Calculated properties

La on Si's site with added H near the interface of nitrided SiO2 on the polar faces of 4H-SiC (2.9 Å into the 4H-SiC from interface 1, the Si face, (0001), of 4H-SiC against nitrided SiO2) was studied in HISS (remark: one site in one model; not checked against measurements), where its Fermi level above the 4H-SiC VBM at which charge states +1 and 0 have equal formation energy equals 0.98 eV and its Fermi level above the 4H-SiC VBM at which charge states 0 and -1 have equal formation energy equals 2.67 eV.